{"formula": "Rb4Sn3I12", "sg": "R-3", "xc": "r2SCAN+rVV10", "calculated density [g/cm^3]": 4.46, "energy relative to the most stable decomposition products [meV/atom]": 30, "E_coh per atom [eV/atom]": 2.63, "N(EF) [per eV per atom]": 0.18}
{"formula": "Be₂HBO₃F₂", "sg": "P1, no. 1", "xc": "HSE06", "calculated minimum direct band gap [eV]": 9.02, "calculated density [g/cm^3]": 2.67, "energy relative to the most stable decomposition products [meV/atom]": 102}
{"formula": "Na₂TiTeO₆", "sg": "R3, no. 146", "xc": "HSE06", "calculated electronic band gap [eV]": 4.47}
{"formula": "2H-CuScO₂", "xc": "HSE06", "calculated electronic band gap [eV]": 3.70, "measured": "CuScO2 (phase not stated): band gap 3.5 eV"}
{"formula": "LiFeS₂", "sg": "P1, no. 1", "xc": "r²SCAN", "calculated density [g/cm^3]": 2.67, "energy relative to the most stable decomposition products [meV/atom]": 17, "E_coh per atom [eV/atom]": 3.94}
{"formula": "CaRuRh₂B₂", "sg": "Cmmm, no. 65", "xc": "r²SCAN", "ΔHf [eV/atom]": -0.57}
{"formula": "Ba₃ReO₂N₃", "sg": "C2/m, no. 12", "xc": "r²SCAN", "net spin moment [μ_B/atom]": 0.00}
{"formula": "KSmSn", "sg": "P4/nmm, no. 129", "xc": "r²SCAN", "calculated density [g/cm^3]": 4.09, "energy relative to the most stable decomposition products [meV/atom]": 118}